Computed values

## SnF3 (Fm-3m), holes
HSE06 + SOC results
maximum PF/τ at 300 K: 31 ×10¹⁰ W/(m K² s)
maximum PF/τ at 600 K: 51 ×10¹⁰ W/(m K² s)
maximum PF/τ at 900 K: 64 ×10¹⁰ W/(m K² s)

## Cu2CdSnSe2S2 (C2), holes
r²SCAN + SOC results
remark: The undoped crystal's own electrons and holes change the coefficient by 10 μV/K or more up to 10¹⁹ per cm³ at 300 K, up to 10²⁰ at 600 K and up to 10²⁰ at 900 K, and the second set's often at heavier doping and lower temperature too. Those values, of which some even have their sign reversed, hang on the gap, and on giving electrons and holes the same relaxation time. r2SCAN usually makes a gap too narrow. HSE06 gives these bands a gap of 0.83 eV
maximum PF/τ at 300 K: 16 ×10¹⁰ W/(m K² s)
maximum PF/τ at 600 K: 42 ×10¹⁰ W/(m K² s)
maximum PF/τ at 900 K: 66 ×10¹⁰ W/(m K² s)

## high quartz (silica), p-type carriers
r²SCAN + SOC results
maximum PF/τ at 300 K: 31 ×10¹⁰ W/(m K² s)
maximum PF/τ at 600 K: 41 ×10¹⁰ W/(m K² s)
maximum PF/τ at 900 K: 44 ×10¹⁰ W/(m K² s)

## BaSi$_{7}$P$_{10}$ (#1), conduction electrons
r²SCAN + SOC results
remark: The undoped crystal's own electrons and holes change the coefficient by 10 μV/K or more up to 10¹⁸ per cm³ at 900 K, and the second set's often at heavier doping and lower temperature too. Those values hang on the gap, and on giving electrons and holes the same relaxation time. r2SCAN usually makes a gap too narrow. HSE06 gives these bands a gap of 1.38 eV
maximum PF/τ at 300 K: 9.4 ×10¹⁰ W/(m K² s)
maximum PF/τ at 600 K: 28 ×10¹⁰ W/(m K² s)
maximum PF/τ at 900 K: 48 ×10¹⁰ W/(m K² s)